Simulation summary

CdHgSTe (P4/mmm) | r²SCAN+SOC (remark: doubtful) | Fermi velocity averaged over the Fermi surface: 8.156 10⁵ m/s
AgNiSeTe (R3m), at 12 GPa | PW91 | Fermi velocity averaged over the Fermi surface: 5.446 10⁵ m/s